DFT results

compound & space group & system & theory & remark & net reaction energy per atom removed [eV] \\
\hline
F-terminated m-HfO2(-111) (18.3 F nm⁻²) & - & reaction Hf* + 4 F* + 4 SiH4(g) → Hf vacancy + HfH4(g) + 4 SiH3F(g) at a top Hf atom (originally bonded to 6 F; already out on the surface, 6.3 Å from its lattice site), rebuilt surface, 1.31 nm² simulation cell & r2SCAN+rVV10 & this method missed its lab check on which materials etch; the last uptake includes an O atom's return to its site; the surface has many rebuilt forms, and lower ones may exist; the surface is metastable, as it has a lower form & 7.59 \\
α-AlF3(01-12) decorated with a single added AlF3 unit & - & reaction Al* + 3 F* + 2 iPrOH(g) → AlF(OiPr)2(g) + 2 HF(g) at the added Al atom (originally bonded to 5 F), lateral cell area of 1.92 nm² & RPBE//r2SCAN+rVV10 & r2SCAN+rVV10 missed its lab check on which materials etch & 2.95 \\
solid GaF3 & R-3c & etch reaction GaF3(s) + 3 H2O(g) → Ga(OH)3(g) + 3 HF(g) & RPBE//r2SCAN+rVV10 & only r2SCAN+rVV10 has a lab check's verdict & 1.86 \\
solid SrF2 & Fm-3m & etch reaction SrF2(s) + Hdmae(g) → SrF(dmae)(g) + HF(g) (dmae = 2-dimethylaminoethoxide) & HSE06-D3(BJ)//r2SCAN+rVV10 & only r2SCAN+rVV10 has a lab check's verdict & 4.86 \\
δ-phase ZnCl2(100) & - & reaction Zn* + 2 Cl* + 2 HI(g) → Zn vacancy + ZnI2(g) + 2 HCl(g) at a top Zn atom (originally bonded to 4 Cl), lateral cell area of 1.82 nm² & rev-vdW-DF2//r2SCAN+rVV10 & r2SCAN+rVV10 missed its lab check on which materials etch & 1.73 \\
chlorine-terminated m-HfO2(-111) with a Cl surface density of 9.2 nm⁻² & - & reaction Hf* + 4 Cl* + dmpe(g) → Hf vacancy + HfCl4(dmpe)(g) (dmpe = 1,2-bis(dimethylphosphino)ethane) at a top Hf atom (originally bonded to 4 O and 3 Cl), lateral cell area of 1.31 nm² & HSE06-D3(BJ)//r2SCAN+rVV10 & not checked against measurements; includes the strain of a crowded layer; may include a rearrangement of the surface & -0.22 \\
anatase TiO2(101) covered with 10.3 F per nm² & - & reaction Ti* + 4 F* + SiI4(g) → Ti vacancy + TiF3I(g) + SiFI3(g) at a top Ti atom (originally bonded to 4 O and 2 F), lateral cell area of 1.16 nm² & ωB97M-V//r2SCAN+rVV10 & r2SCAN+rVV10 missed its lab check on which materials etch & 3.40 \\
β-phase ZrF4(100) with a single added ZrF4 unit & - & reaction Zr* + 4 F* + SiH4(g) → ZrHF3(g) + SiH3F(g) at the added Zr atom (originally bonded to 6 F), lateral cell area of 1.54 nm² & rev-vdW-DF2//r2SCAN+rVV10 & r2SCAN+rVV10 missed its lab check on which materials etch & 2.44 \\
(001) surface of CuCl2 & - & reaction Cu* + 2 Cl* + 2 PF3(g) → Cu vacancy + CuCl2(PF3)2(g) at a top Cu atom (originally bonded to 4 Cl), lateral cell area of 1.67 nm² & rev-vdW-DF2//r2SCAN+rVV10 & not checked against measurements; a lower magnetic state may exist; its electronic state is in doubt & 1.92 \\
bulk AgCl & Fm-3m & etch reaction AgCl(s) + HI(g) → AgI(g) + HCl(g) & rev-vdW-DF2//r2SCAN+rVV10 & only r2SCAN+rVV10 has a lab check's verdict & 1.46 \\
5-fold site on the FeF3(01-12) surface & - & reaction Fe* + 3 F* + Sn(acac)2(g) → Fe vacancy + FeF2(acac)(g) + SnF(acac)(g) at a top Fe atom (originally bonded to 5 F), lateral cell area of 1.33 nm² & ωB97M-V//r2SCAN+rVV10 & r2SCAN+rVV10 missed its lab check on which materials etch & 3.69 \\
bulk MgF2 & P42/mnm & etch reaction MgF2(s) + 2 CH3COOH(g) → Mg(CH3COO)2(g) + 2 HF(g) & HSE06-D3(BJ)//r2SCAN+rVV10 & only r2SCAN+rVV10 has a lab check's verdict & 3.29 \\
ScF3(100) at its sixfold site & - & reaction Sc* + 3 F* + 2 CH3OH(g) → Sc vacancy + ScF(OCH3)2(g) + 2 HF(g) at a top Sc atom (originally bonded to 6 F), 1.62 nm² cell & r2SCAN+rVV10 & this method missed its lab check on which materials etch; includes a rearrangement of the surface; the vacancy's form may be peculiar to r2SCAN+rVV10 & 5.61 \\
(-111) surface of HfF4 & - & reaction Hf* + 4 F* + Al(CH3)3(g) → Hf vacancy + HfF3(CH3)(g) + AlF(CH3)2(g) at a top Hf atom (originally bonded to 6 F), lateral cell area of 1.78 nm² & RPBE//r2SCAN+rVV10 & r2SCAN+rVV10 missed its lab check on which materials etch & 1.30 \\
(0001) surface of LaF3 & - & reaction La* + 3 F* + 2 NH3(g) → La vacancy + LaF(NH2)2(g) + 2 HF(g) at a top La atom (originally bonded to 9 F), lateral cell area of 1.33 nm² & RPBE//r2SCAN+rVV10 & r2SCAN+rVV10 missed its lab check on which materials etch & 6.15 \\
clean Cu2O(111) & - & reaction Cu* + HCl(g) + TMEDA(g) → Cu vacancy holding 1 H + CuCl(TMEDA)(g) (TMEDA = tetramethylethylenediamine) at a top Cu atom (originally bonded to 1 O), lateral cell area of 1.24 nm² & RPBE//r2SCAN+rVV10 & not checked against measurements; its electronic state is in doubt & -0.79 \\